Q: What does PBEsol give for Pt3IrAl4 in R3?
A: The average volume per atom is 14 Å³/atom.